DFT results

hydroxylated monoclinic ZrO2(001), with 7.5 bridging OH per nm², Cl atom (in AlCl2; bonded to Al, and to Zr of the surface; accepting an H bond from O) of the adsorbed product of the step O-H* + AlCl3 → O-AlCl2* + HCl, coverage 0.93 per nm²
functional: HSE06 ΔSCF on r²SCAN+rVV10 geometries
remark: its lab check passed, but had no case like this; the product may have lower forms
core-level Cl 2p3/2 binding energy (from the vacuum level of the adsorbate-free surface, calibrated to one measured line): 203.59 eV

Ti_i in amorphous Mo2C, seeded in the largest open-volume sites and relaxed, site-averaged
functional: r2SCAN
remark: a learned potential made the glass
Bader charge of Ti (at rest): 1.33 e
Bader volume of Ti (at rest): 9.0 Å³
magnetic moment of Ti (at rest): 0 μB
distance from Ti to its nearest atom (at rest): 2.09 Å

HfF4(100) with one added HfF4 unit, reaction Hf(HCOO)2* + F* + HCOOH(g) → Hf(HCOO)3* + HF(g) at the added Hf atom (originally bonded to 6 F), 1.52 nm² cell
functional: ωB97M-V//r²SCAN+rVV10
remark: not checked against measurements
reaction energy of the ligand's uptake: -0.17 eV

NbC in Fm-3m, O trapped at a vacancy of C
functional: r²SCAN+rVV10 on rescaled r²SCAN geometries
remark: not checked against measurements
log10 of the vacancies per host atom needed to trap half of the O (100 °C): -61.8
log10 of the vacancies per host atom needed to trap half of the O (400 °C): -33.8
log10 of the vacancies per host atom needed to trap half of the O (800 °C): -20.7

V_S + 2H defect close to the a-HfO2/1L-MoS2 interface, 1.5 Å from interface 1 in monolayer MoS2
functional: r²SCAN+rVV10
remark: one site in one model; the passivant doesn't stay bonded at the defect; its depth differs with its charge; not checked against measurements
binding energy (positive if bound) relative to 2 free H atoms (Fermi level at the VBM of monolayer MoS2): 8.58 eV
binding energy (positive if bound) relative to 2 free H atoms (Fermi level at mid-gap of monolayer MoS2): 6.85 eV

shorted capacitor of tetragonal (P42/nmc) ZrO2 (100) between RuAl(110) electrodes, 8 cation planes thick, clamped to the polar phase's lattice, pseudocubic indices, fourfold axis in the plane along the polar phase's long axis, CsCl-type RuAl strained to fit the film, abrupt single-domain model, planes counted from an interface, mean of both sides
functional: r²SCAN+rVV10
remark: not checked against measurements
mean cation Bader charge in cation plane 1: 2.42 e
mean cation Bader charge in cation plane 2: 2.67 e
mean cation Bader charge in cation plane 3: 2.68 e
mean cation Bader charge in cation plane 4: 2.68 e

pristine tungsten (110) surface, one impact of a neutral 75 eV Ar atom, incident perpendicular to a 0 K slab, targeted 0.1 Å from the middle of the widest opening between the top atoms, undeflected path passing 1.57 Å from one top W atom and 1.73 Å from another, depths positive below and negative above the uppermost host atom
functional: r²SCAN molecular dynamics
remark: one trajectory, not a mean
gain in potential energy (at 319.7 fs): 32.58 eV
gain in potential energy (at 362.1 fs): 33.85 eV
gain in potential energy (at 698.9 fs): 22.15 eV

the reaction HCOOH* → CHOH* + O* on Ir(111) precovered with 2.9 CH2CHCH2 per nm², 1.03 nm² cell
functional: optB88-vdW//rev-vdW-DF2
remark: the same calculation in rev-vdW-DF2 missed its lab check on clean surfaces' barriers
activation barrier from the adsorbed reactant: 1.00 eV
reverse activation barrier from the separately adsorbed products: 0.69 eV
energy of the transition state less that on the clean surface, both relative to the gas: 0.15 eV

2H-AlN, Hf_Al–Hf_Al center, charge -1, spin 1/2, about Cs symmetry, nucleus: Al with 4 N at 1.83 to 1.91 Å, 3.01 Å from the atom with the most spin
functional: PBEsol on HSE06 geometries
remark: the isotropic part lacks core polarization
isotropic ²⁷Al hyperfine coupling a: 14.4 MHz
axial ²⁷Al hyperfine coupling b (A∥ = a + 2b): 1.26 MHz

Si substitution for Al at the (112)[1-10] symmetric tilt GB in CuAl2 (θ phase), 1 solute atom per 0.83 nm²
functional: PBEsol
remark: not checked against measurements; the fracture surfaces are metastable
Rice-Wang change in the work of separation per solute atom (negative if embrittling) (solute left where the cleavage finds it): -0.16 eV

reactant complex of the gas-phase protolysis WH2Cp2 + CH3C(O)OH → WH2(CH3C(O)O)Cp + CpH, in the singlet electronic state
functional: ωB97X-D3(BJ)
H-C distance (bond that the reaction forms): 2.73 Å
H-C Mayer bond order (bond that the reaction forms): 0.00

amorphous SiO2 with 1.4 free OH per nm², etch step (*O)2SiF2 + H2O(g) → (*O)SiF2(OH) + *OH (H2O breaking the Si-O back bond; once the site has reacted with 1 HF), at the Si that starts bonded to F at 1.58, F at 1.58, O at 1.59 and O at 1.61 Å, whose 1.61 Å bond breaks, 1.45 nm² cell
functional: r²SCAN+rVV10
remark: this method missed its lab check on barriers; one patch of a glass that a learned potential made; one site of one small amorphous model; the surface is metastable, as it has a lower form
activation barrier (from the adsorbed state): 1.19 eV
transition-state energy (relative to the separated reactants): 0.67 eV
reverse barrier: 1.50 eV
overall barrier (largest rise from any state to a later one): 1.19 eV

surface reaction AlH3Cl* + ZrCl3* → ZrHCl3* + AlH2Cl* on Al-terminated D0_23-ZrAl3(110)
functional: rev-vdW-DF2
remark: this method puts whole depositions too far uphill
reaction energy (each species adsorbed separately): -0.83 eV

In-Ga-O in the amorphous phase (In:Ga at. ratio 1:2), H atom (neighbours Ga at 1.63 Å (which has 4 O), In at 2.03 Å (4 O); nearest O at 2.55 and 2.55 Å) at an O vacancy holding one H (charge 0; as H on metal; the missing O was bonded to 1 In and 2 Ga; nearest metals Ga at 1.8 Å, In at 2.2 Å, Ga at 2.3 Å, Ga at 3.3 Å and Ga at 3.7 Å)
functional: r2SCAN
remark: a learned potential made the glass; this form is never the stable one in HSE06
net s spin on the atom (in its PAW sphere): 0.005 electrons

the product complex of the gas-phase protolysis RhF6 + (CH3)2NNH2 → Rh(CH3N(CH3)NH)F5 + HF, quartet
functional: ωB97M-V//ωB97X-D3(BJ)
remark: not checked against measurements
enthalpy at 298 K relative to the separated reactants: -392.1 kJ/mol

β-phase Si3N4(0001) at coverages of 6.0 OH nm⁻² and 6.0 NH nm⁻², reaction O-H* + AlMe3 → O-AlMe2* + CH4 (first ligand exchange), 1.50 nm² surface cell
functional: HSE06-D3(BJ)//r²SCAN+rVV10
remark: one edge is a state of the slab's back
lowest unoccupied level of the slab (after the step, with any gaseous product gone, relative to vacuum): -1.79 eV

pyridine-loss channel leading to W(CO)5⁻ in gas-phase DEA to W(CO)5·py, py: pyridine
functional: r²SCAN-D4//ωB97X-D3(BJ)
remark: not checked against measurements
thermochemical threshold energy at 0 K: -0.69 eV

encounter complex for gas-phase formation of Ti(N(CH3)2)Cl3 and SiH3CH3 from Ti(CH3)Cl3 and SiH3N(CH3)2 by ligand exchange, in the singlet electronic state
functional: PBE0-D3(BJ)//ωB97X-D3(BJ)
remark: not checked against measurements
enthalpy at 298 K relative to the separated reactants: -33.9 kJ/mol

aqueous conversion of [Sn(C6H4O7)(H2O)]²⁻ (distorted seesaw, singlet, ligand bound by 1 alcohol O and 2 carboxyl O) to [Sn(C6H4O7)(H2O)]²⁻ (trigonal pyramidal, singlet, ligand bound by 1 alcohol O and 1 carboxyl O), ligand, in any protonation state: citrate
functional: LC-ωPBE-D3(BJ)/SMD//B3LYP-D4 with no outer waters
remark: not checked against measurements
standard Gibbs energy change at 25 °C: 31.4 kJ/mol

amorphous In-Ga-Zn-O (In:Ga:Zn = 1:2:1), Ga atom (with a share of the trapped electrons; neighbours O at 1.89, 1.92 and 2.00 Å; nearest metal In at 2.75 Å; 1.61 Å from the defect) at an O vacancy with one H 2.3 Å away (charge -1; as H on metal; the missing O was bonded to 1 In, 2 Ga and 1 Zn; the metals nearest to the vacant site are Ga at 1.6 Å, In at 1.7 Å, Ga at 2.5 Å, Zn at 2.6 Å and In at 3.7 Å)
functional: r²SCAN ΔSCF
remark: not checked against measurements; a learned potential made the glass; metals trap two of the electrons, and in HSE06 such forms are almost never as stable as charge +1; without the cell's charged background, about 0.2 eV higher per unit of positive charge
core-level Ga 2p binding-energy shift (relative to its element's mean in the defect-free film): -0.88 eV

In_6/1T-SnS2 (monolayer), most stable three-dimensional or standing geometry
functional: r²SCAN+rVV10
shortest In-In distance within the cluster: 3.15 Å
shortest distance to a surface S atom: 2.66 Å
net Bader charge on the cluster: 3.32 e
net Hirshfeld spin moment on the cluster: 0.0 μB
adhesion energy against the free cluster frozen in this shape (positive if bound): 5.95 eV

In-Ga-O in the amorphous phase (In:Ga at. ratio 1:5), O atom (bonded to 1 In and 2 Ga; 3.32 Å from the defect) at an O vacancy (charge 0; the missing O was bonded to 2 In and 2 Ga; nearest metals Ga at 1.0 Å, Ga at 2.2 Å, In at 2.2 Å, In at 2.8 Å and Ga at 3.2 Å)
functional: LAK on r²SCAN geometries
remark: such values missed their lab check; a learned potential made the glass; the sign means little, as η is near 1
quadrupole coupling C_Q of ¹⁷O: -3.47 MHz

N3 Ta4 in I4/mmm, Os interstitial migration, vacancy-ordered rock-salt structure
functional: optB86b-vdW on r²SCAN geometries
remark: not checked against measurements
migration barrier (within the (001) plane): 3.04 eV
upper bound on the migration barrier (in all three dimensions): 3.80 eV
solution energy at the highest saddle (against bulk Os): 9.82 eV

zinc-blende GaP in F-43m, Hf_Ga center, charge -1, spin 1, about C3v symmetry, nucleus: Hf with 4 P at 2.48 to 2.49 Å, part of the defect and with the most spin
functional: DD-PBE0 on HSE06 geometries
net spin on the atom (in its Voronoi cell): 0.849 electrons